Computed values

## reconstructed rutile TiO$_2$(110) after fluorination, with terminal and bridging F and 2.6 O nm⁻² each replaced by 2 F, periodic surface cell, 1.15 nm² in area
r2SCAN+rVV10 results
remark: a rebuilt layer, which a real surface needn't reach; from a provisional projection; sensitive to the slab's thickness
mean ICOHP of the intact back bonds to F, O before the modification (lifted surface Ti bonded to 1 F of the added atoms): -4.45 eV
mean ICOHP of the intact back bonds to F, O after the modification (lifted surface Ti bonded to 1 F of the added atoms): -4.41 eV